formula	space group	case	functional	net spin on all the Ni atoms [electrons]	net spin on all the O atoms [electrons]	net spin on all the Ti atoms [electrons]
anatase TiO2	I41/amd	Ni on Ti's site, charge -2, spin 1, about D2d symmetry	PBEsol on HSE06 geometries	1.53	0.37	0.10